Computed values

r²SCAN run on orthorhombic Si2CN4 [Aea2, No. 41], yttrium atom occupying a silicon lattice site (YSi) finished: d_min(Y–N), q = +3 = 2.32 Å, Y displacement from the ideal lattice site, charge state +3 = 2.03 Å, d_min(Y–N), q = 0 = 2.15 Å, Y displacement from the ideal lattice site, charge state 0 = 0.61 Å, d_min(Y–N), q = -1 = 2.19 Å, Y displacement from the ideal lattice site, charge state -1 = 0.65 Å